Ca2GaBi4 (space group I4/mmm, #139), Ca_Bi⁰, 28-atom cell
functional: hybrid DFT (HSE06)
near-Fermi-level density of states (DOS, window half-width ≈ 0.4 eV): 0.323 states/eV per atom

MgSc2CSb (space group P2/m, #10), B_C, 1 in 6
functional: OFR2
near-Fermi-level density of states (DOS, window half-width ≈ 0.4 eV): 0.405 states/eV per atom

HfNb2Mo8 (space group C2/m, #12), Pb_Nb, 16.7% Pb
functional: DFT (PBEsol)
near-Fermi-level density of states (DOS, window half-width ≈ 0.4 eV): 0.619 states/eV per atom

W3MoGe2Si6 (space group C2/m, #12), Vac_Si⁰ (next to 3 Ge, 2 Si and 5 W), 36-atom cell
functional: HSEsol
near-Fermi-level density of states (DOS, window half-width ≈ 0.4 eV): 0.256 states/eV per atom

Ba2VS4 (space group I4/mmm, #139)
functional: hybrid DFT (HSE06)
near-Fermi-level density of states (DOS, window half-width ≈ 0.4 eV): 0.237 states/eV per atom
spin polarisation of the electronic states near the Fermi level: 86.92 %
maximum local spin moment: 1.407 Bohr magnetons

Sr2Pt4Zn3Ga (space group P-4m2)
functional: hybrid DFT (HSE06)
near-Fermi-level density of states (DOS, window half-width ≈ 0.4 eV): 0.276 states/eV per atom

UPtGa5 (space group P4/mmm, #123)
functional: DFT (r2SCAN)
remark: not the ground state
near-Fermi-level density of states (DOS, window half-width ≈ 0.4 eV): 0.488 states/eV per atom

TiPd2Sb (space group P4/mmm, #123)
functional: rMS-RPBEl
near-Fermi-level density of states (DOS, window half-width ≈ 0.4 eV): 0.654 states/eV per atom

Ta3B2 (space group P4/mbm, #127), Ag_Ta (6-fold site), 1 in 24
functional: HSE12s
near-Fermi-level density of states (DOS, window half-width ≈ 0.4 eV): 0.245 states/eV per atom

SrYNi2Ge4 (space group C2, #5), Ba_Sr, 1 in 4
functional: r2SCAN+rVV10
near-Fermi-level density of states (DOS, window half-width ≈ 0.4 eV): 0.399 states/eV per atom

MgRuAs (space group P4/nmm, #129), Vac_Ru⁰, 24-atom cell
functional: SG4
near-Fermi-level density of states (DOS, window half-width ≈ 0.4 eV): 0.498 states/eV per atom

indium(III) antimonide-IV (space group Cmcm, #63)
functional: DFT (r2SCAN)
near-Fermi-level density of states (DOS, window half-width ≈ 0.4 eV): 0.339 states/eV per atom

Ba2Pd4GaSb3 (space group P-4m2, #115), Vac_Sb⁰ (4-fold site), 30-atom cell
functional: DFT (r2SCAN)
near-Fermi-level density of states (DOS, window half-width ≈ 0.4 eV): 0.560 states/eV per atom

Ru2Si (space group Pnma, #62), Pd_Ru (site 2 of 2), 1 in 16
functional: SG4
near-Fermi-level density of states (DOS, window half-width ≈ 0.4 eV): 0.774 states/eV per atom

La2RhPt3Si4 (space group C222, #21), Ca_La, 1 in 6
functional: DFT (r2SCAN)
near-Fermi-level density of states (DOS, window half-width ≈ 0.4 eV): 0.469 states/eV per atom

Nb2Co3Ag (space group Ama2, #40)
functional: DFT (PBEsol)
near-Fermi-level density of states (DOS, window half-width ≈ 0.4 eV): 1.249 states/eV per atom